Relaxed structures from a DFT study of Na on Al's site at the threading screw (c-type) dislocation in AlN (P63mc)

They can include metastable forms and reference structures, such as a clean host or a free molecule. Learned potentials proposed many of the starting structures, and made any amorphous part.

The defect in the dipole's cell (Al335N336Na, charge -2), relaxed in r2SCAN:
672
Lattice="17.0646 -18.8737 2.4891 20.2065 18.8737 -2.4891 0 0 9.9566" pbc="T T T"
N 26.646 11.685 -1.412
N 17.386 11.665 -1.332
N 15.86 14.321 -1.328
N 20.463 11.691 -1.204
N 23.555 11.696 -1.232
N 18.919 14.402 -1.102
Al 14.234 9.889 -1.024
N 22.012 14.403 -1.047
Al 26.672 9.879 -0.869
Al 15.802 7.222 -0.822
Al 17.355 9.883 -0.765
Al 15.802 12.544 -0.834
N 20.459 17.109 -0.797
Al 25.115 7.192 -0.744
Al 20.454 9.888 -0.652
Al 23.561 9.889 -0.687
Al 25.119 12.578 -0.67
Al 17.349 4.504 -0.554
Al 18.902 7.189 -0.646
Al 22.01 7.189 -0.62
Al 18.899 12.588 -0.624
Al 22.007 12.586 -0.571
Al 20.456 4.495 -0.466
Al 23.575 4.489 -0.525
Al 17.337 15.283 -0.525
Al 20.45 15.281 -0.39
Al 18.906 1.809 -0.23
Al 22.023 1.804 -0.226
N 4.914 4.507 -0.104
N 31.252 1.904 0.026
Al 1.796 0.885 0.091
Al 4.894 0.884 0.094
Al 35.953 0.882 0.132
N 7.979 4.614 0.1
Al 14.12 -0.921 0.204
Al 32.773 0.925 0.244
N 9.332 2.074 0.178
N 32.855 4.543 0.227
Al 26.57 -0.933 0.26
Al 7.938 0.928 0.256
N 9.597 7.204 0.403
Al 15.772 -3.578 0.499
Al 25.098 -3.59 0.511
Al 6.451 3.597 0.485
N 11.157 9.887 0.542
N 11.07 -4.499 0.608
N 11.157 4.502 0.592
N 29.799 -4.524 0.658
Al 29.672 -1.441 0.68
Al 11.062 1.501 0.677
N 29.722 4.51 0.683
Al 12.669 -3.527 0.83
Al 7.979 6.351 0.81
N 12.709 7.2 0.761
Al 26.608 -6.346 0.885
Al 28.091 -3.779 0.935
Al 31.326 3.535 0.908
Al 9.446 3.773 0.887
N 28.189 7.195 0.883
N 14.261 9.89 0.878
N 12.87 1.961 1.043
N 26.635 9.879 1.03
N 7.981 -4.485 1.063
N 31.515 -1.934 1.073
N 26.612 4.49 1.116
N 14.28 4.552 1.1
N 15.817 7.206 1.079
N 17.367 9.89 1.133
N 15.82 12.579 1.062
Al 11.134 -6.285 1.186
N 9.563 -1.738 1.23
N 28.205 1.726 1.242
Al 11.118 6.305 1.169
N 25.081 7.191 1.152
N 20.453 9.894 1.249
N 23.543 9.897 1.213
N 25.094 12.597 1.232
Al 9.575 -8.992 1.325
Al 29.749 -6.294 1.265
N 17.344 4.472 1.346
Al 29.781 6.272 1.285
N 18.902 7.179 1.254
N 21.993 7.185 1.281
Al 12.674 9 1.317
N 18.911 12.604 1.276
N 22.002 12.603 1.329
N 4.905 -4.475 1.351
N 20.44 4.472 1.435
N 23.537 4.478 1.379
N 17.365 15.313 1.372
Al 9.567 -3.62 1.519
N 6.431 -1.774 1.534
Al 28.209 3.585 1.534
Al 28.223 8.976 1.471
Al 14.227 11.69 1.469
N 20.458 15.305 1.508
Al 8.018 -6.302 1.558
Al 31.345 -3.642 1.588
N 34.419 -1.746 1.613
N 15.767 1.748 1.583
N 25.058 1.779 1.553
Al 12.703 3.682 1.562
Al 14.236 6.345 1.577
Al 26.664 6.287 1.637
Al 15.789 9.006 1.622
N 3.354 -1.768 1.672
N 18.876 1.768 1.671
N 21.98 1.77 1.675
Al 25.107 8.98 1.721
Al 26.654 11.649 1.671
Al 17.345 11.683 1.748
Al 15.787 14.366 1.737
Al 17.336 6.296 1.815
Al 18.896 8.986 1.801
Al 22.002 8.988 1.836
Al 23.555 11.683 1.846
Al 6.469 -3.61 1.922
Al 15.773 3.607 1.918
Al 20.447 6.29 1.913
Al 23.556 6.29 1.86
Al 20.447 11.688 1.873
N 17.299 -0.93 1.994
N 20.416 -0.924 1.979
N 23.509 -0.933 2.003
N 1.799 0.927 1.993
N 4.901 0.931 2
N 35.951 0.937 2.03
Al 25.112 3.603 1.954
Al 18.885 14.388 1.976
Al 22 14.381 2.03
Al 3.356 -3.599 2.079
N 14.094 -0.975 2.124
N 26.537 -0.947 2.124
N 7.944 0.941 2.121
Al 18.886 3.6 2.076
Al 21.999 3.598 2.087
Al 7.88 -0.885 2.232
Al 32.767 -0.933 2.205
Al 10.67 -0.716 2.209
Al 14.137 0.947 2.192
Al 26.54 0.881 2.219
N 32.753 0.989 2.174
N 18.871 -14.373 2.336
N 18.871 -3.611 2.261
N 21.984 -3.616 2.274
Al 4.89 -0.91 2.341
Al 29.311 0.741 2.267
Al 17.317 0.911 2.338
Al 23.536 0.908 2.347
Al 20.441 17.074 2.279
N 15.752 -14.366 2.429
N 20.43 -6.296 2.44
N 15.754 -3.616 2.394
N 25.098 -3.632 2.417
N 29.55 -0.972 2.423
Al 1.794 -0.908 2.378
Al 35.948 -0.906 2.368
Al 20.434 0.91 2.366
N 10.971 1 2.438
N 6.472 3.621 2.391
N 17.319 -11.683 2.519
N 20.427 -11.678 2.488
N 18.876 -8.987 2.524
N 17.321 -6.296 2.496
N 23.544 -6.308 2.533
N 23.522 -11.648 2.607
N 15.772 -8.993 2.638
N 21.981 -8.979 2.555
N 14.211 -11.66 2.7
N 25.099 -9.001 2.734
N 14.211 -6.334 2.697
N 12.64 -3.678 2.736
Al 15.743 -1.766 2.732
Al 18.87 -1.78 2.666
Al 21.975 -1.782 2.677
Al 3.346 1.782 2.679
N 9.551 3.696 2.746
N 8.024 6.326 2.71
N 26.647 -6.337 2.784
N 28.192 -3.723 2.787
Al 25.052 -1.786 2.789
Al 6.43 1.786 2.78
Al 34.372 1.764 2.785
N 31.285 3.683 2.818
Al 17.314 -15.296 2.878
Al 20.418 -15.295 2.859
N 12.646 -8.985 2.893
Al 20.433 -4.476 2.913
Al 14.209 -15.297 3.047
Al 18.875 -12.597 3.037
N 11.081 -11.668 3.002
Al 17.332 -4.476 2.971
Al 23.538 -4.483 2.994
Al 4.904 4.486 2.972
Al 15.773 -12.596 3.14
Al 21.969 -12.586 3.084
Al 17.335 -9.897 3.15
Al 20.428 -9.886 3.111
Al 18.885 -7.182 3.074
Al 21.98 -7.175 3.099
N 11.086 -6.298 3.087
Al 28.123 -1.855 3.063
Al 9.489 1.852 3.051
N 11.158 6.277 3.07
Al 23.515 -9.869 3.225
N 9.536 -8.985 3.224
Al 15.794 -7.201 3.2
N 29.788 -6.288 3.165
Al 14.245 -4.536 3.182
Al 7.974 4.525 3.231
N 29.735 6.302 3.188
N 12.71 8.969 3.217
Al 14.234 -9.886 3.333
Al 25.074 -7.197 3.277
Al 26.615 -4.52 3.279
Al 12.728 -1.956 3.322
Al 32.885 4.53 3.26
Al 12.676 -12.576 3.387
N 9.426 -3.723 3.388
Al 31.346 1.951 3.409
N 28.062 3.719 3.422
N 28.193 8.993 3.371
N 14.269 11.667 3.367
Al 26.636 -9.873 3.474
Al 12.681 -7.201 3.484
N 7.959 -6.328 3.458
N 31.348 -3.555 3.498
N 12.67 3.525 3.46
N 14.25 6.271 3.472
N 26.607 6.333 3.538
Al 9.566 7.197 3.474
N 15.811 8.973 3.52
Al 11.123 -9.897 3.63
Al 28.194 -7.181 3.579
N 25.081 8.998 3.621
Al 11.127 9.895 3.622
N 17.38 11.664 3.643
N 26.638 11.672 3.572
N 15.864 14.336 3.618
Al 11.103 -4.513 3.674
Al 29.725 -4.48 3.747
Al 11.073 4.5 3.689
Al 29.735 4.49 3.744
N 17.349 6.267 3.714
N 18.911 8.97 3.7
N 21.999 8.985 3.738
N 23.551 11.701 3.746
Al 9.568 -7.21 3.844
N 6.431 -3.575 3.832
N 10.963 -1.371 3.805
N 15.785 3.563 3.809
N 20.445 6.272 3.813
N 23.532 6.281 3.762
N 20.461 11.691 3.774
N 29.596 1.363 3.906
N 25.064 3.579 3.864
Al 12.664 7.194 3.851
N 18.92 14.398 3.876
N 22.014 14.406 3.932
N 3.344 -3.571 3.979
N 18.883 3.573 3.974
N 21.977 3.574 3.986
Al 28.217 7.195 3.952
Al 14.228 9.888 3.957
N 7.904 -0.868 4.078
N 32.858 -0.827 4.114
N 14.126 0.867 4.106
N 26.518 0.853 4.073
Al 26.664 9.873 4.113
Al 15.801 12.559 4.137
Al 7.968 -4.596 4.179
Al 9.287 -2.055 4.212
N 4.883 -0.876 4.241
N 17.306 0.877 4.231
N 23.504 0.875 4.247
Al 27.914 2.032 4.24
Al 14.199 4.49 4.154
Al 26.615 4.578 4.232
Al 15.778 7.193 4.155
Al 25.093 7.214 4.234
Al 17.345 9.877 4.211
N 20.472 17.111 4.179
N 1.8 -0.876 4.277
N 35.972 -0.866 4.262
N 20.419 0.88 4.265
Al 12.465 1.77 4.266
Al 18.889 7.186 4.331
Al 20.448 9.888 4.326
Al 23.553 9.896 4.291
Al 25.118 12.581 4.308
Al 4.9 -4.503 4.43
Al 31.363 -1.87 4.414
Al 17.316 4.494 4.421
Al 21.997 7.193 4.359
Al 18.897 12.585 4.354
Al 22.005 12.588 4.407
Al 20.436 4.496 4.512
Al 23.542 4.499 4.457
Al 17.34 15.281 4.451
N 15.805 -1.823 4.628
N 18.888 -1.811 4.565
N 21.991 -1.813 4.577
N 3.38 1.811 4.579
Al 15.71 1.804 4.603
Al 20.453 15.282 4.586
Al 6.43 -1.809 4.671
N 25.098 -1.824 4.688
Al 34.377 -1.788 4.666
N 6.517 1.809 4.681
Al 18.864 1.807 4.74
Al 25.07 1.801 4.687
N 34.446 1.839 4.683
N 17.315 -15.258 4.778
N 20.427 -15.261 4.76
N 20.441 -4.499 4.814
Al 3.343 -1.806 4.757
Al 21.979 1.806 4.757
N 14.198 -15.251 4.944
N 18.879 -12.576 4.937
N 17.333 -4.505 4.87
N 23.559 -4.508 4.897
N 28.215 -1.904 4.904
N 9.696 1.856 4.908
N 4.939 4.499 4.874
N 15.764 -12.571 5.04
N 21.987 -12.571 4.985
N 17.332 -9.893 5.05
N 20.437 -9.883 5.012
N 18.886 -7.193 4.975
N 21.996 -7.189 5
N 23.543 -9.878 5.124
N 15.791 -7.223 5.099
N 14.269 -4.612 5.078
Al 17.35 -0.881 5.066
Al 20.444 -0.883 5.058
Al 23.548 -0.881 5.093
Al 1.814 0.886 5.07
Al 4.931 0.881 5.084
Al 35.985 0.889 5.105
N 8.057 4.515 5.122
Al 17.3 -17.092 5.181
N 14.214 -9.872 5.231
N 25.107 -7.21 5.174
N 26.671 -4.54 5.169
N 12.914 -2.073 5.154
Al 14.308 -0.925 5.231
Al 26.706 -0.93 5.185
Al 8.125 0.922 5.185
N 31.535 2.088 5.242
N 32.912 4.626 5.156
N 12.654 -12.531 5.279
Al 18.895 -3.577 5.34
Al 32.938 0.944 5.305
Al 18.87 -14.396 5.413
N 26.669 -9.891 5.373
N 12.652 -7.202 5.387
Al 21.999 -3.578 5.351
N 9.611 7.193 5.372
Al 15.765 -14.398 5.508
N 11.093 -9.884 5.531
N 28.238 -7.208 5.476
Al 20.44 -6.275 5.519
Al 15.796 -3.594 5.461
Al 25.104 -3.58 5.506
Al 6.476 3.58 5.48
N 11.159 9.882 5.521
Al 17.331 -11.697 5.597
Al 20.426 -11.687 5.566
Al 18.886 -8.985 5.601
Al 21.98 -8.974 5.636
Al 17.345 -6.285 5.571
Al 23.543 -6.276 5.616
N 11.091 -4.5 5.573
N 29.812 -4.508 5.637
N 11.178 4.5 5.583
Al 23.513 -11.669 5.695
Al 15.799 -9.002 5.718
N 9.54 -7.197 5.745
Al 11.186 -1.499 5.656
N 29.72 4.501 5.65
N 12.705 7.189 5.748
Al 14.234 -11.676 5.773
Al 25.083 -8.985 5.814
Al 14.271 -6.348 5.791
Al 28.196 -3.531 5.843
Al 29.778 1.594 5.835
Al 9.579 3.529 5.808
Al 8.019 6.296 5.781
Al 26.644 -6.294 5.857
Al 12.802 -3.77 5.865
N 28.185 7.213 5.853
N 14.263 9.88 5.855
Al 12.679 -8.997 5.971
N 9.377 -1.959 6.024
N 27.903 1.991 6.038
Al 31.443 3.773 5.962
N 14.267 4.485 6.036
N 26.645 9.904 6.013
N 15.849 12.542 6.036
Al 11.121 -11.687 6.087
N 7.969 -4.55 6.083
N 26.588 4.573 6.135
N 15.811 7.186 6.051
N 25.072 7.221 6.134
N 17.372 9.871 6.109
Al 11.131 -6.303 6.151
Al 29.744 -6.271 6.248
N 31.51 -1.854 6.226
N 12.684 1.739 6.203
Al 11.115 6.287 6.159
N 18.903 7.175 6.232
N 20.456 9.892 6.227
N 23.543 9.909 6.191
N 25.107 12.609 6.207
Al 9.575 -8.996 6.3
N 4.904 -4.468 6.33
N 17.343 4.475 6.324
Al 29.773 6.29 6.255
N 21.993 7.187 6.26
Al 12.677 8.991 6.295
N 18.922 12.594 6.256
N 22.01 12.605 6.307
N 20.442 4.473 6.413
N 23.532 4.479 6.356
Al 14.238 11.681 6.437
N 17.393 15.296 6.359
Al 9.545 -3.68 6.544
N 15.815 1.776 6.507
Al 12.681 3.621 6.493
Al 14.231 6.302 6.531
Al 28.229 8.992 6.451
N 20.476 15.304 6.485
Al 8.012 -6.342 6.56
Al 31.347 -3.625 6.574
N 34.462 -1.759 6.561
N 6.48 -1.745 6.567
Na 29.584 -0.851 6.564
N 18.892 1.771 6.642
N 25.079 1.754 6.583
Al 28.159 3.677 6.625
Al 26.652 6.345 6.64
Al 15.788 8.992 6.594
Al 26.677 11.685 6.649
N 3.37 -1.764 6.658
N 21.989 1.768 6.658
Al 25.108 9.005 6.704
Al 17.361 11.66 6.725
Al 15.837 14.312 6.728
Al 17.337 6.296 6.792
Al 23.557 6.294 6.839
Al 18.902 8.98 6.779
Al 22.006 8.99 6.815
Al 23.565 11.692 6.824
Al 6.475 -3.605 6.901
Al 15.779 3.611 6.895
Al 25.112 3.602 6.932
Al 20.45 6.289 6.892
Al 20.457 11.685 6.851
N 17.345 -0.929 6.972
N 20.445 -0.924 6.959
N 23.56 -0.933 6.987
N 1.823 0.929 6.971
N 4.945 0.932 6.979
N 35.988 0.941 7.007
Al 18.908 14.379 6.953
Al 22.016 14.382 7.008
N 17.332 -17.056 7.08
Al 3.361 -3.596 7.062
N 26.755 -0.962 7.101
N 14.303 -0.939 7.096
N 8.151 0.977 7.106
Al 18.891 3.601 7.051
Al 22.003 3.597 7.068
N 18.888 -3.611 7.241
Al 8.11 -0.945 7.174
Al 32.882 -0.908 7.212
Al 11.574 0.721 7.184
Al 14.365 0.888 7.205
Al 26.721 0.937 7.202
N 32.92 0.948 7.155
N 18.884 -14.373 7.314
N 22 -3.616 7.251
Al 4.928 -0.908 7.324
Al 35.969 -0.903 7.349
Al 17.355 0.912 7.313
Al 20.45 0.91 7.346
Al 23.56 0.907 7.336
Al 20.468 17.072 7.258
N 15.772 -14.358 7.407
N 20.439 -6.298 7.419
N 15.777 -3.619 7.367
N 25.121 -3.621 7.401
N 11.278 -0.995 7.414
Al 1.81 -0.906 7.357
N 6.494 3.617 7.375
N 17.329 -11.679 7.497
N 20.439 -11.682 7.468
N 18.883 -8.988 7.502
N 21.992 -8.987 7.535
N 17.331 -6.299 7.472
N 23.554 -6.302 7.515
N 23.547 -11.678 7.591
N 15.78 -8.985 7.618
Al 18.899 -1.78 7.648
N 29.737 1.247 7.626
N 14.229 -11.635 7.672
N 25.106 -9.003 7.71
N 14.227 -6.321 7.691
N 26.666 -6.335 7.746
N 12.697 -3.693 7.724
Al 22.008 -1.782 7.653
Al 25.151 -1.76 7.727
Al 3.372 1.782 7.653
Al 6.502 1.768 7.715
N 9.608 3.679 7.713
N 8.037 6.335 7.673
Al 20.433 -15.296 7.837
N 28.248 -3.662 7.754
Al 15.816 -1.784 7.754
Al 34.427 1.777 7.801
N 31.361 3.737 7.813
Al 17.328 -15.293 7.858
N 12.649 -8.976 7.871
Al 17.346 -4.482 7.946
Al 20.447 -4.477 7.892
Al 14.228 -15.277 8.012
Al 18.883 -12.597 8.016
N 11.089 -11.659 7.99
Al 23.555 -4.473 7.977
Al 12.757 -1.849 8.027
Al 4.916 4.478 7.953
Al 15.783 -12.587 8.116
Al 21.982 -12.595 8.065
Al 17.341 -9.894 8.129
Al 20.435 -9.889 8.09
Al 18.892 -7.184 8.053
Al 21.989 -7.178 8.077
N 11.091 -6.273 8.053
N 29.787 -6.3 8.15
Al 31.335 1.841 8.126
N 11.162 6.297 8.061
Al 23.529 -9.885 8.201
N 9.54 -8.965 8.202
Al 15.805 -7.196 8.187
Al 25.087 -7.195 8.246
Al 14.274 -4.52 8.21
Al 26.652 -4.514 8.209
Al 8.002 4.537 8.16
N 29.741 6.298 8.152
N 12.714 8.98 8.195
Al 14.243 -9.869 8.313
Al 9.517 1.958 8.301
Al 32.925 4.531 8.293
N 14.275 11.664 8.338
Al 12.71 -12.528 8.375
N 31.448 -3.712 8.442
N 9.578 -3.521 8.442
Al 28.259 -1.93 8.392
N 12.822 3.723 8.363
N 14.291 6.326 8.432
N 28.196 8.987 8.35
Al 26.639 -9.885 8.45
Al 12.685 -7.19 8.458
N 7.999 -6.269 8.455
N 28.194 3.581 8.506
N 26.638 6.296 8.533
Al 9.567 7.199 8.458
N 15.824 8.99 8.495
Al 11.125 -9.883 8.611
Al 28.196 -7.186 8.56
Al 11.145 4.513 8.649
N 25.093 8.989 8.601
Al 11.126 9.888 8.599
Al 11.175 -4.496 8.671
Al 29.785 -4.488 8.717
Al 29.815 4.49 8.741
N 17.363 6.276 8.695
N 23.546 6.274 8.738
N 18.918 8.972 8.68
N 22.004 8.983 8.716
Al 9.585 -7.19 8.835
N 6.462 -3.56 8.792
N 29.889 -1.239 8.828
N 11.282 1.374 8.782
N 15.818 3.576 8.805
N 25.094 3.569 8.823
N 20.456 6.272 8.792
Al 12.681 7.208 8.817
Al 28.233 7.184 8.941
N 3.364 -3.57 8.96
N 18.906 3.573 8.951
N 22 3.573 8.966
Al 8.048 -4.488 9.137
N 8.12 -0.864 9.089
N 32.985 -0.848 9.084
N 14.342 0.87 9.052
N 26.749 0.864 9.111
Al 28.545 1.694 9.118
Al 31.503 -1.943 9.165
Al 9.781 -1.768 9.25
N 4.939 -0.875 9.217
N 36.007 -0.871 9.247
N 17.365 0.878 9.212
N 20.453 0.88 9.245
N 23.567 0.876 9.228
Al 12.959 2.056 9.188
Al 26.685 4.489 9.19
Al 14.281 4.596 9.152
N 1.825 -0.877 9.256
Al 4.931 -4.491 9.405
N 18.864 -1.808 9.548
Al 6.536 -1.802 9.587
N 21.973 -1.814 9.551
N 25.055 -1.833 9.62
N 3.354 1.812 9.552
N 6.44 1.825 9.611
Al 15.817 1.811 9.643
Al 25.191 1.795 9.605
N 20.441 -15.261 9.736
Al 3.38 -1.804 9.727
N 15.729 -1.807 9.655
Al 34.427 -1.796 9.667
N 34.391 1.823 9.702
N 17.33 -15.255 9.758
N 17.309 -4.496 9.849
N 20.43 -4.497 9.793
N 14.221 -15.244 9.914
N 18.882 -12.574 9.916
N 23.545 -4.51 9.877
N 12.549 -1.854 9.885
N 15.771 -12.563 10.017
N 21.991 -12.577 9.965
N 17.326 -9.882 10.029
N 20.434 -9.883 9.99
N 18.876 -7.188 9.954
N 21.987 -7.19 9.976
Al 20.43 -0.883 10.035
N 23.537 -9.885 10.098
N 15.768 -7.191 10.083
N 25.087 -7.236 10.145
N 26.611 -4.634 10.104
N 14.191 -4.512 10.1
Al 17.315 -0.879 10.055
Al 23.528 -0.885 10.055
Al 17.323 -17.09 10.162
N 14.214 -9.862 10.211
N 27.929 -2.115 10.184
N 12.676 -12.527 10.272
Al 18.88 -3.575 10.318
Al 21.989 -3.578 10.33
Al 18.88 -14.394 10.392
N 26.666 -9.892 10.352
N 12.639 -7.19 10.356
Al 15.779 -14.39 10.483
Al 20.429 -11.688 10.544
N 11.094 -9.878 10.508
N 28.228 -7.216 10.463
Al 20.433 -6.273 10.497
Al 17.334 -11.69 10.576
Al 18.883 -8.981 10.58
Al 21.977 -8.975 10.611
Al 17.334 -6.275 10.553
Al 23.535 -6.282 10.588
Al 23.517 -11.673 10.665
Al 15.791 -8.982 10.698
N 9.544 -7.189 10.732
Al 14.246 -11.665 10.76
Al 25.073 -9 10.79
Al 14.231 -6.293 10.762
Al 12.678 -8.985 10.949
Al 11.127 -11.685 11.059
N 17.309 -17.059 12.063
